- Li₇VO₆ (#146): PBEsol formation energy from the elements -2.08 eV/atom
- Mg₆Te₅Se (#12): vdW-DF2 softest optical mode frequency at q = 0 (negative if unstable) 34.97 cm^-1
- RhBiSe (#198), at p = 3 GPa: revTPSS cell volume per atom 20.3 Å^3/atom
- VIr3 (Pm-3m): HSE06 formation energy from the elements -0.59 eV/atom
- VTaMnGe (#216), using the VCrMnGe cell parameters: r²SCAN (remark: doubtful: the cells may be in different spin or electronic states, so their differences needn't come from the stated change) total magnetic moment per atom 0.70 μB per atom
- UNi₂P₂O₁₀ (#2): PBEsol (remark: doubtful) calculated Eg^dir 0.730 eV
- cinnabar (HgS): SCAN0 calculated Eg^dir 3.435 eV; vs measured: band gap = 2.0 eV (red form)
- 36H-SiC, shear strain of +4.5% between the [0001] and [11-20] directions: GFN1-xTB (tight binding) (remark: doubtful: the result may have an error that comes from the set-up or the analysis) hole effective mass (harmonic mean over directions) 1.686 m₀; vs measured: unstrained SiC (phase not stated): hole mass = 1 m_e